- MgAg2SiS4 in I-42m: LDA electron effective mass m* 0.22 m_e
- Br3 Cl1 K1 Na2 Tl1 in Pm, no. 6: HSE03 electron effective mass m* 0.72 m_e